DFT results

When CaPdNpO₆ (space group P3̄1c) is calculated with r2SCAN meta-GGA, the cell volume per atom is 13.7 Å³ per atom.
When C₁₁H₁₁ClN₂O₄ (space group P2₁) is calculated with r²SCAN+rVV10, the VB1–VB2 splitting is 0.00 eV.
We ran r2SCAN meta-GGA on Sc₂TaCo₉ (space group R3̄m) and found that its density of states at the Fermi level with spin-orbit coupling is 1.10 per eV per atom and its spin-orbit-corrected cohesive energy E_coh is 4.85 eV/atom.
We ran HSE06 hybrid DFT on ZnNiAu₂O₆ (space group C2/c) and found that its maximum absolute local magnetic moment on Ni (atomic-sphere integration) is 1.34 μ_B and its maximum absolute local magnetic moment on O (atomic-sphere integration) is 0.42 μ_B.
We ran r²SCAN+rVV10 on Rb₂Pa₂Te₅ (space group Cmce) and found that its net magnetic moment μ is 0.22 μB per atom.
When CoIrGa₂ (space group Fm3̄m) is calculated with r2SCAN meta-GGA, the occupation n_4p per Ga atom is 2.3 and the centroid of the occupied Ga 4p PDOS (E_F = 0) is -4.86 eV.
We ran r2SCAN meta-GGA on CaNi₄Cu (space group P6̄m2) and found that its NN Ni–Ni separation is 2.41 Å, its Ni–Cu nearest-neighbor distance is 2.42 Å and its Ca–Ni nearest-neighbor distance is 2.83 Å.
We ran r²SCAN+U+rVV10 on Co₂RhCl₈ (space group C2/m) and found that its EFG V_zz (Co) is 8.85 ×10²¹ V/m², its Co quadrupolar asymmetry parameter η_Q is 0.12, its magnitude of e²qQ/h at the Co site is 89.9 MHz, its max. NQR freq. (Co) is 19.2 MHz, its EFG V_zz (Rh) is -9.88 ×10²¹ V/m² and its Rh quadrupolar asymmetry parameter η_Q is 0.02.
We ran r2SCAN meta-GGA on HfV2Mn3 (space group P4/mmm) and found that its bulk modulus K is 87 GPa.
We ran r²SCAN+rVV10 on GdTeCl (space group P4/nmm) and found that its CBM effective mass is 0.47 m₀.
When Mg8Pd2Si (space group C2/m) is calculated with r2SCAN meta-GGA, the Mg–Pd nearest-neighbor distance is 2.67 Å and the Mg–Si nearest-neighbor distance is 2.72 Å.
When Rb3TbHo2O6 (space group C2/m) is calculated with r2SCAN meta-GGA, the cell volume per atom is 17.0 Å³ per atom.